Computed values

According to GGA-PBEsol, Ni3Cu2 (C2/m) has a shear modulus μ of 86 GPa and a Young modulus of 225 GPa.
According to r²SCAN, Al₃Cu₄ (R3̄) has a shear modulus μ of 52 GPa and a Young modulus of 139 GPa.
According to r²SCAN, Cu₁₀F₇K₅Mg₂Sb₄Se₂ (I4/mmm) has a shear modulus μ of 31 GPa and a Young modulus of 80 GPa.
At the r²SCAN level, LaBS3 (Pna21) shows a shear modulus μ of 24 GPa and a Young modulus of 63 GPa.
At the r²SCAN level, ReOs3Ir3 (R3m) shows a shear modulus μ of 234 GPa and a Young modulus of 587 GPa.
According to r²SCAN, As₂CsRu₈Si₆ (P4/mmm) has a shear modulus μ of 67 GPa and a Young modulus of 165 GPa.
According to r²SCAN, PrNi3 (R-3m) has a shear modulus μ of 48 GPa and a Young modulus of 128 GPa.
At the r²SCAN level, Cr₆Lu₃O₂₄Sc (C2) shows a shear modulus μ of 31 GPa and a Young modulus of 81 GPa.
According to r²SCAN, BiRuS (P2₁/c) has a shear modulus μ of 80 GPa and a Young modulus of 199 GPa.
According to r2SCAN+D4, H₂O₃Si₂ (R3̄) has a shear modulus μ of 7 GPa and a Young modulus of 18 GPa.
At the r2SCAN+rVV10 level, Mg₃₀SiTe₃₂ (Cm) shows a shear modulus μ of 13 GPa and a Young modulus of 34 GPa.
According to r²SCAN, C₆CaNaSiZn (P3m1) has a shear modulus μ of 64 GPa and a Young modulus of 156 GPa.